Simulation summary

Within HSE06, rhombohedral Ga4Al3NAs6 (space group R3m) is found to have a mean electron effective mass of 0.11 m_e.